Simulation summary

Q: What does r²SCAN+U give for Ba4 Fe2 Mo1 O12 W1 [C2]?
A: The NN Mo–O separation is 1.90 Å, the NN W–O separation is 1.90 Å, the NN Fe–O separation is 2.07 Å and the NN Ba–O separation is 2.83 Å.

Task: estimate the r2SCAN result for O7 Sc3 Ta1 [Cmcm].
Answer: CBM effective mass 1.50 m_e